Calculated properties

r²SCAN+rVV10//rev-vdW-DF2 predicts that C–F bond cleavage in chemisorbed CF, leaving C and F adatoms on Rh(100) (remark: the same calculation in rev-vdW-DF2 missed its lab check) has an activation energy from the adsorbed reactant of 0.99 eV.